Calculated properties

Within HSE12s, monoclinic Bi2 S1 Sb2 Te5 (space group P2/m) is found to have a calculated band gap of 0.46 eV.
A two-dimensional crystal of monoclinic Ge1 S1 Se9 Sn4 (space group Cm) (layer count 1) was studied in HSE06+D3(BJ), where its calculated band gap equals 1.18 eV.
tetragonal Hf1 In4 Pd5 (space group P4/mmm) was studied in HSE06 hybrid DFT, where its calculated band gap equals 0.00 eV.
The (110) facet of cubic Ag1 Pd1 Zn2 (space group Fm3̄m) (t_film = 6.5 Å) was studied in HISS, where its calculated band gap equals 0.00 eV.